DFT results

the gas-phase dissociation OsCp⁺ → Os⁺ + Cp was studied in ωB97M-V//ωB97X-D3(BJ) (remark: not checked against measurements), where its 0 K dissociation energy equals 5.56 eV.
Within ωB97M-V//ωB97X-D3(BJ), BH(NH3)⁻(g, loosely bound complex) → B(NH3)(g) + H⁻(g) (remark: not checked against measurements; the ion is at best metastable; a dipole-bound anion wouldn't show in this basis) is found to have a 0 K dissociation energy of 2.67 eV.
the gas-phase dissociation SiF2(OEt)⁺ → SiF2⁺ + OEt was studied in ωB97M-V//ωB97X-D3(BJ) (remark: not checked against measurements; a structure keeps a stray imaginary mode), where its 0 K dissociation energy equals 5.80 eV.
Within ωB97M-V//ωB97X-D3(BJ), SiCl⁻ formation by gas-phase elimination of atomic Cl from SiCl2⁻ (remark: not checked against measurements) is found to have a 0 K dissociation energy of 4.51 eV.
H loss from MgHCl⁺ to give MgCl⁺ in the gas phase was studied in ωB97M-V//ωB97X-D3(BJ) (remark: not checked against measurements), where its 0 K dissociation energy equals 0.21 eV.
Within ωB97M-V//ωB97X-D3(BJ), RuF3Cl⁻(g) → RuF2Cl(g) + F⁻(g) (remark: not checked against measurements) is found to have a 0 K dissociation energy of 4.31 eV.
Within ωB97M-V//ωB97X-D3(BJ), OsO2Cl⁻ formation by gas-phase elimination of atomic Cl from OsO2Cl2⁻ (remark: not checked against measurements) is found to have a 0 K dissociation energy of 2.52 eV.
the gas-phase dissociation CF3OCF3⁺ → CF3O⁺ (much stretched) + CF3 (parent molecule: bis(trifluoromethyl) ether) was studied in ωB97M-V//ωB97X-D3(BJ) (remark: not checked against measurements; DFT may falsely share the charge between the ion's pieces), where its 0 K dissociation energy equals 4.42 eV.
Within ωB97M-V//ωB97X-D3(BJ), BiCl⁻ formation by gas-phase elimination of atomic Cl from BiCl2⁻ (remark: not checked against measurements) is found to have a 0 K dissociation energy of 3.41 eV.
the gas-phase dissociation TeH(OSiMe3)⁻ → Te(OSiMe3) + H⁻ was studied in ωB97M-V//ωB97X-D3(BJ) (remark: not checked against measurements), where its 0 K dissociation energy equals 2.86 eV.
Within ωB97M-V//ωB97X-D3(BJ), the gas-phase dissociation PhCHO⁺ → Ph + HCO⁺ (parent molecule: benzaldehyde) (remark: not checked against measurements) is found to have a 0 K dissociation energy of 3.05 eV.
the gas-phase dissociation NbCl5(OH2)⁺ → NbCl4(OH2)⁺ + Cl was studied in ωB97M-V//ωB97X-D3(BJ) (remark: not checked against measurements), where its 0 K dissociation energy equals 0.59 eV.
TiFCl2⁻ formation by gas-phase elimination of atomic F from TiF2Cl2⁻ was studied in ωB97M-V//ωB97X-D3(BJ) (remark: not checked against measurements; unsure, as CCSD(T) disagrees), where its 0 K dissociation energy equals 6.15 eV.
CrS⁻(g) → Cr⁻(g) + S(g) was studied in ωB97M-V//ωB97X-D3(BJ) (remark: not checked against measurements), where its 0 K dissociation energy equals 4.20 eV.
Within ωB97M-V//ωB97X-D3(BJ), GeH3⁻ formation by gas-phase elimination of atomic I from GeH3I⁻ (remark: not checked against measurements) is found to have a 0 K dissociation energy of 1.82 eV.
Within ωB97M-V//ωB97X-D3(BJ), the gas-phase dissociation InHI2⁺ → InI2⁺ + H (remark: not checked against measurements) is found to have a 0 K dissociation energy of 1.02 eV.
Within ωB97M-V//ωB97X-D3(BJ), the gas-phase dissociation HNsBu2⁺ → CH3CHNHCH(CH3)CH2CH3 + C2H5⁺ (parent molecule: di-sec-butylamine) (remark: not checked against measurements) is found to have a 0 K dissociation energy of 3.71 eV.
the gas-phase dissociation MoO2(OMe)2⁺ → MoO2(OMe) + OCH3⁺ (rearranged) was studied in ωB97M-V//ωB97X-D3(BJ) (remark: not checked against measurements), where its 0 K dissociation energy equals 1.02 eV.
the gas-phase dissociation MoO(NMe2)2⁻ → MoO(NMe2) + NMe2⁻ was studied in ωB97M-V//ωB97X-D3(BJ) (remark: not checked against measurements), where its 0 K dissociation energy equals 3.55 eV.
the gas-phase dissociation InMe(SiH3)⁻ → InMe + SiH3⁻ was studied in ωB97M-V//ωB97X-D3(BJ) (remark: not checked against measurements), where its 0 K dissociation energy equals 1.31 eV.
Within ωB97M-V//ωB97X-D3(BJ), the gas-phase dissociation InMe2(dmp)⁻ (rearranged) → InMe(dmp) + CH3⁻ (dmp: 3-dimethylaminopropyl) (remark: not checked against measurements; the ion is at best metastable; a dipole-bound anion wouldn't show in this basis) is found to have a 0 K dissociation energy of 2.39 eV.
the gas-phase dissociation P(tBu)Cl2⁺ → PCl2 + tBu⁺ was studied in ωB97M-V//ωB97X-D3(BJ) (remark: not checked against measurements), where its 0 K dissociation energy equals 0.71 eV.
Within ωB97M-V//ωB97X-D3(BJ), the unimolecular decomposition FeCl(CO)3⁻ → CO + FeCl(CO)2⁻ in vacuum (remark: not checked against measurements; the double hybrid and the other functionals disagree; spin-contaminated) is found to have a 0 K dissociation energy of 1.19 eV.
the gas-phase dissociation SiMe2(iPr)⁺ → SiMe(iPr)⁺ + CH3 was studied in ωB97M-V//ωB97X-D3(BJ) (remark: not checked against measurements), where its 0 K dissociation energy equals 4.17 eV.